First-principles data

| Compound | Symmetry | Case | Functional | BEEF-vdW error estimate for E<sub>ads</sub>(C) [eV] | σ(E<sub>ads</sub>) of CH<sub>3</sub> from the BEEF-vdW ensemble [eV] | Standard deviation of E<sub>ads</sub>(C) − E<sub>ads</sub>(CH<sub>3</sub>) over the BEEF-vdW ensemble [eV] |
|---|---|---|---|---|---|---|
| Ca3Ni6Sb4As2 | Immm | (130) surface | the study of adsorption in BEEF-vdW (on RPBE's structures) | 0.23 | 0.09 | 0.25 |